Benchmark for MnZn3 (Pm-3m)

Lattice constant a. Calculations give 3.655 Å with LDA. Experiment gives 3.85 Å (L1_2, alpha, stable below 320 C).